Computed values

TaTi3O8 (001) [No. 3], top layer 2 O, then Ti, Ti, 2 O, 2 O and Ta, from the bulk band edges
functional: HSE
ionization potential: 4.55 eV

yttrium oxyorthogermanate (001) [No. 15], top layer Y, then O, from the bulk band edges
functional: r²SCAN
ionization potential: 6.10 eV

Zn6Ba3Si4TeO20 (100) [No. 12], top layer 2 O, then O, from the bulk band edges
functional: HSE
ionization potential: 8.26 eV

Ca2Sr2SbAsO (210) [No. 107], top layer Ca2Sr2SbAsO, then Ca2Sr2SbAsO, from the bulk band edges
functional: HSE
ionization potential: 3.60 eV